The reaction OH* + toluidine → C7H8N* + H2O (toluidine = p-toluidine) on methylated a-SiO₂ slab modeling SiOCH, bearing 2.8 Si-CH₃ groups and 1.4 OH groups per nm² (1.45 nm² supercell, gas pressure 10 Pa) was studied in transition-state theory on ωB97M-V//r2SCAN+rVV10 (remark: r2SCAN+rVV10 missed its lab check on sticking probabilities; one patch of a glass that a learned potential made; the slab may have a lower form), where its log10 of the net rate per site in s⁻¹, ignoring competing reactions (150 °C) equals -12.7, its log10 of the net rate per site in s⁻¹, ignoring competing reactions (250 °C) equals -10.7, its log10 of the net rate per site in s⁻¹, ignoring competing reactions (350 °C) equals -9.3 and its log10 of the net rate per site in s⁻¹, ignoring competing reactions (450 °C) equals -8.3.

The reaction N-H* + HfCp2Me2 → N-Hf(C5H5)2Me* + CH4 (HfCp2Me2 = bis(cyclopentadienyl)dimethylhafnium) at a full inhibitor layer of acetic acid (bound by AcOH + NH2* → C2H3O2* + NH3; 4.3 per nm²), less one molecule per cell, on amorphous Si₃N₄ film surface with NH₂ and NH site densities of 4.3 and 4.3 nm⁻², respectively (1.16 nm² supercell, gas pressure 10 Pa) was studied in transition-state theory on r2SCAN+rVV10 (remark: not checked against measurements; its edge-sharing tetrahedra may be unusually reactive; one patch of a glass that a learned potential made; the slab has a lower form; with estimated vibrations), where its log10 of the net rate per site in s⁻¹, ignoring competing reactions (150 °C) equals -11.7, its log10 of the net rate per site in s⁻¹, ignoring competing reactions (250 °C) equals -10.1 and its log10 of the net rate per site in s⁻¹, ignoring competing reactions (350 °C) equals -9.0.